[r²SCAN molecular dynamics] p(2×2)-reconstructed Ge(100) slab (initially adsorbate-free, tilted dimers) with O added at a surface density of 0.8 nm⁻², recoil ejection of O from the surface, PKA: outermost O with 2 O–Ge bonds to the surface, E_PKA = 7.036 eV, direction: outward normal, cell: 1.28 nm², temperature: 0 K, one trajectory: elevation of O relative to its starting height at an elapsed time of 5.98 fs = 0.54 angstrom, elevation of O relative to its starting height at an elapsed time of 12.84 fs = 1.07 angstrom, elevation of O relative to its starting height at an elapsed time of 20.2 fs = 1.50 angstrom, elevation of O relative to its starting height at an elapsed time of 32.3 fs = 2.03 angstrom, elevation of O relative to its starting height at an elapsed time of 47.17 fs = 2.55 angstrom, elevation of O relative to its starting height at an elapsed time of 64.37 fs = 3.06 angstrom